Computed values

Task: estimate the r²SCAN+rVV10 result for amorphous Al88Si12 oxynitride with 16% N (remark: a learned potential made the glass).
Answer: harmonic specific heat at 500 K 1.01 J/(g K) and harmonic specific heat at 600 K 1.06 J/(g K)

Task: estimate the r2SCAN meta-GGA result for amorphous Fe58B26Ta16 (remark: a learned potential made the glass).
Answer: harmonic specific heat at 100 K 0.172 J/(g K), harmonic specific heat at 150 K 0.239 J/(g K), harmonic specific heat at 200 K 0.281 J/(g K), harmonic specific heat at 250 K 0.309 J/(g K), harmonic specific heat at 300 K 0.328 J/(g K) and harmonic specific heat at 400 K 0.351 J/(g K)

Q: What does r²SCAN+rVV10 give for melt-quenched amorphous Ge0.35Sb0.35Se0.3 (remark: a learned potential made the glass)?
A: The harmonic specific heat at 100 K is 0.199 J/(g K), the harmonic specific heat at 150 K is 0.232 J/(g K), the harmonic specific heat at 200 K is 0.248 J/(g K), the harmonic specific heat at 250 K is 0.256 J/(g K), the harmonic specific heat at 300 K is 0.261 J/(g K) and the harmonic specific heat at 400 K is 0.265 J/(g K).

Task: estimate the r2SCAN meta-GGA result for a-Fe0.8P0.13C0.07 (remark: a learned potential made the glass).
Answer: harmonic specific heat at 500 K 0.481 J/(g K) and harmonic specific heat at 600 K 0.488 J/(g K)

Task: estimate the r²SCAN+rVV10 result for amorphous As38Ge27Se35 (remark: a learned potential made the glass).
Answer: harmonic specific heat at 500 K 0.323 J/(g K) and harmonic specific heat at 600 K 0.325 J/(g K)

Task: estimate the r²SCAN+rVV10 result for melt-quenched amorphous Bi0.61Ta0.39Ox (remark: a learned potential made the glass).
Answer: harmonic specific heat at 500 K 0.287 J/(g K) and harmonic specific heat at 600 K 0.295 J/(g K)

Q: What does r²SCAN+rVV10 give for melt-quenched amorphous Si0.56La0.3Mg0.08K0.06Ox (remark: a learned potential made the glass)?
A: The harmonic specific heat at 500 K is 0.631 J/(g K) and the harmonic specific heat at 600 K is 0.662 J/(g K).

Task: estimate the r²SCAN+rVV10 result for melt-quenched amorphous Te0.52Sb0.48 (remark: a learned potential made the glass).
Answer: harmonic specific heat at 100 K 0.169 J/(g K), harmonic specific heat at 150 K 0.185 J/(g K), harmonic specific heat at 200 K 0.191 J/(g K), harmonic specific heat at 250 K 0.194 J/(g K), harmonic specific heat at 300 K 0.196 J/(g K) and harmonic specific heat at 400 K 0.197 J/(g K)

Q: What does r2SCAN meta-GGA give for a-Co0.74Zr0.11Al0.1Si0.05 (remark: a learned potential made the glass)?
A: The harmonic specific heat at 500 K is 0.418 J/(g K) and the harmonic specific heat at 600 K is 0.422 J/(g K).

Q: What does r²SCAN+rVV10 give for amorphous Hf59Ta41 oxide (remark: a learned potential made the glass)?
A: The harmonic specific heat at 100 K is 0.120 J/(g K), the harmonic specific heat at 150 K is 0.176 J/(g K), the harmonic specific heat at 200 K is 0.220 J/(g K), the harmonic specific heat at 250 K is 0.253 J/(g K), the harmonic specific heat at 300 K is 0.278 J/(g K) and the harmonic specific heat at 400 K is 0.311 J/(g K).

Q: What does r²SCAN+rVV10 give for amorphous Sb32Si7Te61 (remark: a learned potential made the glass)?
A: The harmonic specific heat at 100 K is 0.170 J/(g K), the harmonic specific heat at 150 K is 0.188 J/(g K), the harmonic specific heat at 200 K is 0.196 J/(g K), the harmonic specific heat at 250 K is 0.201 J/(g K), the harmonic specific heat at 300 K is 0.203 J/(g K) and the harmonic specific heat at 400 K is 0.206 J/(g K).

Task: estimate the r²SCAN+rVV10 result for melt-quenched amorphous Te0.38Se0.32Sb0.3 (remark: a learned potential made the glass).
Answer: harmonic specific heat at 500 K 0.224 J/(g K) and harmonic specific heat at 600 K 0.224 J/(g K)